| Formula | Symmetry | System | Method | Remark | Result |
|---|---|---|---|---|---|
| cubic diamond (C) | - | Ga$_\text{C}$ center, optimal growth conditions for forming the defect | r2SCAN with HSE06 band edges | further charges may be stable | formation energy with Fermi level in mid gap 7.34 eV |
| monoclinic HfO$_{2}$ | - | F$_\text{i}$–Ba$_\text{Hf}$ | HSE06 | Ba_Hf–F_i can rearrange into a lower defect; shallow levels aren't counted | highest stable charge 0 e; lowest stable charge -3 e |
| Sc$_{4}$Pt$_{3}$Zn intermetallic | R$\bar{3}$m | (11$\bar{2}$0) surface plane, top layer Sc$_{4}$Pt$_{3}$Zn, then Sc$_{4}$Pt$_{3}$Zn | r²SCAN | - | work function 3.7 eV |
| rubidium dysprosium sulfide RbDyS$_{2}$ | R$\bar{3}$m | H$_\text{i}$ center, optimal growth conditions for forming the defect | r2SCAN+rVV10 with HSE06 band edges | - | formation energy with Fermi level in mid gap 1.69 eV |
| NdBi$_{2}$O$_{4}$I | P4/mmm | Pb$_\text{Bi}$ center, optimal growth conditions for forming the defect | r2SCAN with HSE06 band edges | - | formation energy with Fermi level in mid gap 0.40 eV |
| zeta′-Au$_{5}$Sn(10$\bar{1}$1) | - | top layer half a layer of Sn, then Au | r²SCAN | - | work function 4.8 eV |
| Ni0.75Pd0.25Si | Pnma | random alloy | r²SCAN | - | volume 13 Å³/atom |
| Ba(AsF$_{6}$)F | P$\bar{1}$ | La$_\text{Ba}$ center | r2SCAN with HSE06 band edges | - | unpaired electrons (charge +1) 0.00; unpaired electrons (charge 0) 1; unpaired electrons (charge -1) 0.00 |
| barium copper oxide BaCu$_{3}$O$_{4}$ | Cmmm | (111) surface plane, top layer O, then Cu | r²SCAN | - | empty surface states below conduction bottom 0.17 eV; tensile surface stress averaged over directions 0.1 N/m |
| Ag$_{2}$HgSiSe$_{4}$(103) | I$\bar{4}$2m | top layer Se, then Si and, on the other side, top layer Ag, then Se | r2SCAN+rVV10 | - | mean surface energy 0.43 J/m²; mean tensile surface stress averaged over directions 0.3 N/m |
| ordered Cd$_{0.125}$Zn$_{0.875}$Se(110) | F$\bar{4}$3m | top layer Se, then Zn$_{4}$Se$_{2}$, from the bulk band edges | r²SCAN | - | electron affinity 4.3 eV |
| rock-salt KH | - | Schottky pair | r²SCAN | - | formation energy (far apart and fully charged) 1.90 eV |